Calculated properties

r2SCAN meta-GGA run on monoclinic Hf2TiN2 (C2/m, monoclinic) finished: formation energy = -1.64 eV/atom